DFT results

Q: What does rev-vdW-DF2 give for InMgBr2Cl (P4/mmm) (remark: doubtful: the cell and its end members may not have kept one structure)?
A: The excess enthalpy over a mechanical mixture of Pm-3m MgInCl3 and Pm-3m MgInBr3 is -4.186 meV atom⁻¹.

Task: estimate the r2SCAN result for Mg2In2Br5Cl (I4/mmm) (remark: doubtful: the cell and its end members may not have kept one structure).
Answer: excess enthalpy over a mechanical mixture of Pm-3m MgInCl3 and Pm-3m MgInBr3 0.884 meV atom⁻¹